Calculated properties

Compound & Symmetry & Theory & Computed energy gap [eV] \\
\hline
Ba2Ca2P2S & I4/mmm & HSE & 1.1 \\
monoclinic ThCeCs$_{2}$Se$_{4}$ & P2/m & HSE & 0.0 \\